First-principles data

* Nb3S4 (P63/m), cobalt-on-niobium substitution (Co(Nb)), 1/12 substitution: HSE06 DOS within ~0.4 eV of EF 0.262 states/eV per atom, spin polarization near EF 1.03 %, net μ_spin per cell 2.009 μ_B, largest atomic spin magnetic moment 2.021 μ_B